1. α-quartz SiO2, Cu_Si, charge -1, spin 1, about C2 symmetry, nucleus: O with 1 Si at 1.59 Å and 1 Cu at 1.82 Å, 1.82 Å from the atom with the most spin, mean of 2 alike: HSE06 principal ¹⁷O hyperfine value (smallest in size) -12.2 MHz, principal ¹⁷O hyperfine value (middle in size) -18.4 MHz, principal ¹⁷O hyperfine value (largest in size) -67.9 MHz, core-polarization part of the isotropic ¹⁷O hyperfine coupling 16.5 MHz
2. monoclinic HfO2, C_i, charge -1, spin 1/2, about C1 symmetry, nucleus: O with 4 Hf at 2.12 to 2.32 Å, 2.64 Å from the atom with the most spin: HSE06 (remark: this charge is never the stable one) principal ¹⁷O hyperfine value (smallest in size) -2.21 MHz, principal ¹⁷O hyperfine value (middle in size) -2.38 MHz, principal ¹⁷O hyperfine value (largest in size) -10.5 MHz, core-polarization part of the isotropic ¹⁷O hyperfine coupling 1.84 MHz